Computed values

1. gaseous TiCl(OMe)3, name: chlorotrimethoxotitanium: G0W0@ωB97X-D3(BJ)//ωB97X-D3(BJ) (remark: not checked against measurements) E$_{B}$ of occupied level 1 (numbered from the HOMO, degenerate levels grouped) 10.5 eV, E$_{B}$ of occupied level 2 (numbered from the HOMO, degenerate levels grouped) 10.9 eV, E$_{B}$ of occupied level 3 (numbered from the HOMO, degenerate levels grouped) 11.4 eV, E$_{B}$ of occupied level 4 (numbered from the HOMO, degenerate levels grouped) 11.8 eV, E$_{B}$ of occupied level 5 (numbered from the HOMO, degenerate levels grouped) 12.1 eV, E$_{B}$ of occupied level 6 (numbered from the HOMO, degenerate levels grouped) 15.5 eV
2. gaseous SiFClBr, name: bromochlorofluorosilyl radical: G0W0@ωB97X-D3(BJ)//ωB97X-D3(BJ) (remark: not checked against measurements) E$_{B}$ of occupied level 1 (numbered from the HOMO, degenerate levels grouped) 9.6 eV, E$_{B}$ of occupied level 2 (numbered from the HOMO, degenerate levels grouped) 11.6 eV, E$_{B}$ of occupied level 3 (numbered from the HOMO, degenerate levels grouped) 11.9 eV, E$_{B}$ of occupied level 4 (numbered from the HOMO, degenerate levels grouped) 12.9 eV, E$_{B}$ of occupied level 5 (numbered from the HOMO, degenerate levels grouped) 13.3 eV, E$_{B}$ of occupied level 6 (numbered from the HOMO, degenerate levels grouped) 13.7 eV